DFT results

Calculations on MgCoFe4O8 (space group C2/m) with r2SCAN+U yield a magnetic moment of 0.21 μB/atom.